DFT results

triclinic Mg1 Mo3 S4 [P-1, No. 2] by r²SCAN+SOC -> theoretical largest energy gap near the Fermi level 1.335 eV, theoretical HOMO-LUMO gap 1.335 eV
CoAgAl2 [I-4m2], (100) surface, 9.1 Å film by r2SCAN (remark: doubtful) -> electronic density of states near the Fermi level (within about 0.2 eV) 0.603 states/eV per atom
cubic ordered Li2RhAl0.25Ga0.75 [P-43m, No. 215] by LAK -> average volume per atom 13.7 Å³ per atom
monoclinic Ag5 Al7 Sr1 [Cm, No. 8] by HSE06 -> electronic density of states near the Fermi level (within about 0.4 eV) 0.218 states/eV per atom
F4 Ni1 Sr1, (010)-oriented film, thickness: approx. 7 Å, indexing: ordered cell, substitution: Cl for outermost F by HSE06 -> largest local spin magnetic moment μ_spin 1.759 μ_B
trigonal Ge4 Ir1 [P3121, No. 152], Pd substituting for Ge (site 1 of 3), on 1 of 24 sublattice sites by r2SCAN -> a-axis lattice constant 6.225 Å, cell parameter along the c axis 7.801 Å, average distance from the impurity site to the 9 nearest atoms 2.779 Å, relative change in volume per atom -0.303 %
trigonal C2 Ga2 Mn1 V3 [P3m1, No. 156], Cr substituting for Mn, on 1 of 4 sublattice sites by PBEsol -> electronic density of states near the Fermi level (within about 0.4 eV) 0.669 states/eV per atom, degree of spin polarisation around EF 9.41 %, largest local spin magnetic moment μ_spin 1.405 μ_B
NiAs-type BaO, Lu substituting for Ba, on 1 of 18 sublattice sites by vdW-DF2 (remark: doubtful) -> ΔE_sub 0.33 eV
cubic Rh3 V1 [Pm-3m, No. 221] by LDA -> electronic density of states near the Fermi level (within about 0.2 eV) 0.615 states/eV per atom, mean magnitude of the group velocity on the Fermi surface 4.788 10⁵ m/s
rhombohedral Ag2 Cu5 Ni1 [R3m, No. 160] by SevenNet-l3i5 (machine-learned potential) -> bulk modulus B0 128 GPa
orthorhombic Cu1 Fe5 Ni6 [Cmmm, No. 65], Pt substituting for Ni (next to 2 Cu, 6 Fe and 4 Ni), on 1 of 18 sublattice sites by PBEsol -> a-axis lattice constant 3.525 Å, lattice constant b 10.62 Å, cell parameter along the c axis 7.028 Å, average distance from the impurity site to the 12 nearest atoms 2.545 Å, relative change in volume per atom 1.513 %
FeCu3Sb4Te4 [Pm] by SOGGA (remark: not the ground state) -> electronic density of states near the Fermi level (within about 0.4 eV) 0.392 states/eV per atom, degree of spin polarisation around EF -45.26 %, largest local spin magnetic moment μ_spin 2.256 μ_B